Simulation summary

Pb1 Pd7 Sn7 (Pm)
functional: r2SCAN
electronic DOS in a window of about ±0.4 eV centered on the Fermi energy: 0.366 states/eV per atom
Pd7Sn8–Pd7Pb8 mixing energy (P2/m endmembers as reference): 9.170 meV/atom

trigonal barium silicide
functional: AM05
electronic DOS in a window of about ±0.4 eV centered on the Fermi energy: 0.323 states/eV per atom

Sc4Rh2CoPd (C2/m)
functional: PBEsol
electronic DOS in a window of about ±0.4 eV centered on the Fermi energy: 0.577 states/eV per atom

Nb1 O12 Sc6 (R-3), neutral missing oxygen atom (4-fold site), relative to the pure elements, supercell of 38 atoms
functional: WC
remark: doubtful: it includes the strain energy of another functional's geometry
formation energy: -0.14 eV